Calculated properties

Calculations on La incorporated on the Zr sublattice in m-zirconia (charge 0, spin 1/2, about C1 symmetry, nucleus: Zr with 7 O at 2.03 to 2.47 Å, 2.05 Å from the atom with the most spin) with DD-PBE0 on HSE06 geometries (remark: a lower, rearranged state exists; the isotropic part lacks core polarization) yield a ⁹¹Zr anisotropic hyperfine coupling constant b (A∥ = a + 2b) of 0.80 MHz.